Calculated properties

Ba<sub>2</sub>Cu<sub>2</sub>HfS<sub>5</sub> (barium copper hafnium sulfide) in C2/m, No. 12, (010) surface plane, 5.8 Å thick by r2SCAN => mean distance to the nearest neighbour 2.446 Å, distance between the film's outermost nuclei 4.538 Å, shortest distance between two atoms 2.190 Å
Fe<sub>11</sub>Si<sub>5</sub> (iron silicide) in Pm-3m, No. 221 by MS2 => density of states within about 0.4 eV of the Fermi level 0.501 states/eV per atom, spin polarisation near the Fermi level 77.79 %, largest spin moment on one atom 2.757 μB
Th-Os compound ThOs<sub>2</sub> in Fd-3m, No. 227 by LDA+SOC => density of states within about 0.4 eV of the Fermi level 0.986 states/eV per atom
ordered Ba<sub>0.75</sub>Ca<sub>0.25</sub> in Fm-3m, No. 225, neutral calcium self-interstitial (Ca<sub>i</sub>), supercell of 32 atoms by PBEsol => largest shift of a host atom 1.549 Å
Ga<sub>4</sub>PAs<sub>2</sub>Sb in Amm2, No. 38, neutral antimony vacancy (V<sub>Sb</sub>), supercell of 32 atoms by PBEsol (remark: doubtful: the moment doesn't fit the electron count, so bands are partly filled on this k-mesh) => net spin moment of the cell 0.630 μB, largest spin moment on one atom 0.055 μB
K<sub>2</sub>PdH<sub>3</sub>Cl in Amm2, No. 38 by PET-OMat-S (machine-learned potential) => volume 20 Å³ per atom
Ba-Au-Zn-Ga compound BaAuZn<sub>2</sub>Ga in I4mm, No. 107 by r2SCAN => lattice constant a 4.581 Å, lattice constant c 10.58 Å
Pt4CoNiCu8 in P2/m by BEEF-vdW => magnetic moment 0.2 μB per atom
Ba-Rh-In compound BaRh<sub>2</sub>In<sub>5</sub> in Immm, No. 71, (010) surface plane, 7.8 Å thick by r2SCAN => work function 3.7 eV
CsKAgSb (cesium potassium silver antimonide) in Ama2, No. 40 by PBEsol => shear modulus (Hill average) 6.45 GPa, Young's modulus (Hill average) 17.18 GPa, Poisson's ratio (Hill average) 0.332, longitudinal speed of sound in a polycrystal 2.385 km/s, transverse speed of sound in a polycrystal 1.197 km/s
zirconium(IV) telluride in P6<sub>3</sub>mc, No. 186, 2D form, number of layers: 2 by LDA (remark: doubtful: the result may have an error that comes from the set-up or the analysis) => work function 5.2 eV
Ti-Fe-Zn compound TiFe<sub>4</sub>Zn in F-43m, No. 216, neutral iron vacancy (V<sub>Fe</sub>), supercell of 24 atoms by PBEsol+DMFT => largest lasting moment of a d shell in the paramagnet 1.354 μB, largest instantaneous moment of a d shell 2.173 μB